Simulation summary

crystal	case	method	remark	ΔE_seg (bulk Cu substitutional reference, negative = exothermic segregation) [eV]
sigma-5 (310)[001] symmetric tilt grain boundary in fcc Cu with W impurity	substituting for Cu 3.3 Å from the boundary plane, one solute atom per 0.81 nm²	DFT (r2SCAN)	this method missed its lab check	-0.22
Al at the coincidence interface of Cu(111) with N-terminated TiN(111)	substituting on the most compressed Cu site, one solute atom per 0.66 nm², matched at 4:3 surface cells, rotated by 30°, TiN strained by -2.4% and -2.4%	DFT (r2SCAN)	not checked against measurements; an idealized interface, with no sites tried inside the TiN	-0.12